{"formula": "VW2Si6", "sg": "Immm", "case": "(001) surface, 9.5 Å film", "xc": "PBEsol", "work function [eV]": 4.90}
{"formula": "BiSb3Se3Te3", "sg": "Cm", "xc": "PBE+D3(BJ)", "lattice constant a [Å]": 19.65, "lattice constant b [Å]": 4.179, "lattice constant c [Å]": 7.238, "density [g/cm³]": 6.724, "mean distance to the nearest neighbour [Å]": 2.887, "β of the conventional cell [°]": 97.09}
{"formula": "LiH", "sg": "R-3m", "case": "under -2.4% of biaxial strain in the (111) plane", "xc": "PBE", "calculated widest gap near the Fermi level [eV]": 2.970, "calculated gap between filled and empty levels [eV]": 2.970}
{"formula": "CuO", "sg": "P4_2/mmc", "case": "(101) surface plane, 5.1 Å film", "xc": "WC", "work function [eV]": 5.86, "observed": "CuO (tenorite, C2/c): work function = 5.3 eV"}
{"formula": "PbSnO2", "sg": "R3m", "case": "(11-20) surface plane, 5.7 Å film", "xc": "PBE", "electron affinity [eV]": 3.24}
{"formula": "InGaS3", "sg": "Cc", "xc": "AM05", "remark": "doubtful: it includes the strain energy of another functional's geometry", "formation energy [eV/atom]": -0.57}
{"formula": "1T-HfSe2", "sg": "P-3m1", "case": "ultrathin sheet, 4 layers", "xc": "PBE", "electron affinity [eV]": 5.08}
{"formula": "PdAu", "sg": "Pm-3m", "case": "(110) surface, 6.8 Å film", "xc": "PBE", "surface energy [J/m2]": 1.14}